## AuCu2Zn in I4/mmm, (100) surface, 5.6 Å film
r2SCAN meta-GGA results
computed VBM–CBM gap: 0.00 eV

## (10-10)-oriented CoAg2Cu3 surface in P-3m1, #164, t_film = 4.6 Å
PET-OMat-S (machine-learned potential) results
surface energy: 1.15 J/m²

## FeCo4Al3 in P4/mmm, #123
DFT (PBEsol) results
stiffness matrix element C13: 157.9 GPa
stiffness matrix element C33: 274.3 GPa
stiffness matrix element C44: 151.3 GPa
largest on-site spin moment: 2.814 μB
Hill-averaged Poisson ratio: 0.269
longitudinal sound velocity vl (polycrystalline): 7.054 km s⁻¹

## SrCuSF in P4/nmm, #129, Br-on-F substitution (BrF), sublattice concentration 1/8
r2SCAN meta-GGA results
cell parameter a: 4.002 Å
unit-cell edge length c: 8.798 Å
average bond length at the dopant site (4 nearest neighbors): 2.779 Å
relative variation of the volume per atom: 5.064 %

## Zn3InAlSe6 in R3, neutral Zn vacancy, 33-atom cell, from the pure elements
DFT-LDA results
E_f: 2.31 eV

## Co7Ge4 in P-6m2, #187
r2SCAN meta-GGA results
DOS within ~0.4 eV of EF: 0.896 states/eV per atom
spin polarization near the Fermi level: -46.86 %
largest on-site spin moment: 1.616 μB

## Ta3Nb3Ga2N2 in Cm, #8
DFT (PBEsol) results
DOS within ~0.4 eV of EF: 0.447 states/eV per atom
Hill shear modulus: 104.6 GPa
VRH Young's modulus: 272.7 GPa
ω_max(Γ) of the simulation cell: 620.9 cm^-1
Ta3GaN–Nb3GaN mixing energy (Cmcm endmembers as reference): -5.317 meV per atom
Hill-averaged Poisson ratio: 0.304

## InGaSeTe, Mg-on-In substitution (MgIn) in a sheet, sublattice concentration 1/9
r2SCAN meta-GGA results
remark: doubtful
electron work function: 5.35 eV

## Pt3Ag2 in P1, #1, neutral Pt vacancy (VPt) (site 2 of 6), 30-atom cell, Pt-rich growth conditions
DFT (PBEsol) results
E_f: 1.44 eV

## wurtzite-stannite Cu2ZnSnS4, I-on-S substitution (IS) (site 3 of 3), sublattice concentration 1/16
DFT (PBEsol) results
computed widest band gap in the vicinity of the Fermi level: 0.379 eV
computed energy separation between the highest filled and lowest empty states: 0.000 eV

## (010)-oriented TiCoAl4 surface in Amm2, #38, t_film = 9.8 Å
DFT-LDA results
electron work function: 4.14 eV

## TaPt3Se6Te2 in P3m1
mBEEF results
DOS within ~0.4 eV of EF: 0.334 states/eV per atom

## CuAu-type NiPt, Si-on-Pt substitution (SiPt), sublattice concentration 1/16
PBEsol+DMFT results
largest persistent d-electron local moment in the paramagnet: 0.300 μB
largest instantaneous d-electron local moment: 1.062 μB

## (11-20)-oriented ordered AlAs0.5Sb0.5 surface in P3m1, #156, t_film = 8.3 Å
DFT-LDA results
electron affinity (EA): 4.02 eV

## MgZr2In in P4/mmm
DFT (PBEsol) results
volume: 21.1 A^3/atom

## RuCo2Ni in P3m1, #156, neutral Ru antisite on the Co site (RuCo) (next to 9 Co and 3 Ni), 36 atoms per supercell
r2SCAN+rVV10 results
DOS within ~0.4 eV of EF: 1.049 states/eV per atom
spin polarization near the Fermi level: -28.82 %
largest on-site spin moment: 1.992 μB

## KNa2YBrCl5 in P1
PET-MAD-S 1.6 (machine-learned potential) results
transverse sound velocity vt of the polycrystalline aggregate: 1.745 km s⁻¹
θD from the mean sound velocity: 189.3 K

## K3OBr in P4/mbm, neutral Br vacancy, 30-atom cell
DFT (PBEsol) results
remark: doubtful: the moment doesn't fit the electron count, so bands are partly filled on this k-mesh
total spin magnetic moment of the cell: 0.889 μB
largest on-site spin moment: 0.010 μB

## Ta3Cr8Ga in P3m1, #156, neutral Ta vacancy (VTa) (next to 12 Cr, 3 Ga and 1 Ta), 36 atoms per supercell
HSE06 hybrid DFT results
DOS within ~0.4 eV of EF: 0.602 states/eV per atom

## Ca2RhPdN in P4/mmm, #123, neutral Pd vacancy (VPd), supercell size: 40 atoms, reference: pure elements
HSE06 hybrid DFT results
remark: doubtful: it includes the strain energy of another functional's geometry
E_f: 0.70 eV

## ordered GaSe0.75S0.25 in Pmc21, #26, sheet, layer count 2
r2SCAN+D3(BJ) results
cleaving energy: 0.27 J/m²

## Au5Zn4Al in P4/mmm, #123
PET-MAD-S 1.6 (machine-learned potential) results
remark: doubtful: it relaxed to a cell whose proportions differ from the given one's by over 8%
Hill shear modulus: 14.50 GPa
VRH Young's modulus: 41.66 GPa
stiffness matrix element C11: 116.3 GPa
stiffness matrix element C12: 112.1 GPa
stiffness matrix element C13: 107.9 GPa
stiffness matrix element C33: 108.0 GPa

## HfPtSi in Pnma, #62, Ge-on-Si substitution (GeSi), sublattice concentration 1/8
r2SCAN meta-GGA results
energy of substitution: 0.58 eV

## MoOCl3 in P21/c, #14, neutral Cl vacancy (VCl) (site 2 of 3), 40 atoms per supercell
rVV10 results
total spin magnetic moment of the cell: 7 μB
largest on-site spin moment: 0.505 μB